Calculations on Sb-site Pt (Pt_Sb) in rhombohedral SnSb2Te4 (space group R-3m, no. 166) (1 out of 8) with DFT-HSE06 (remark: doubtful: it includes the strain energy of another functional's geometry) yield a substitution energy of 0.41 eV.